At the rev-vdW-DF2 level, Si3H8(ads) on Si-terminated t-WSi2(112) (Br precoverage = 6.4 nm⁻²) (lateral cell area: 1.24 nm²) (remark: the surface itself rearranges; the layer has a lower arrangement that the search missed) shows a longest Si–H bond in the adsorbed species of 1.50 Å and a r(Si–Si) within the adsorbate of 2.35 Å.

At the rev-vdW-DF2 level, Si2H6 on the Si-terminated CoSi2(111) surface bearing 0.7 1,4-diisopropyl-1,4-diazabutadiene ligands per nm² (1.49 nm² cell, iPr-dad: 1,4-diisopropyl-1,4-diazabutadiene) shows a longest Si–H bond in the adsorbed species of 1.50 Å and a r(Si–Si) within the adsorbate of 2.35 Å.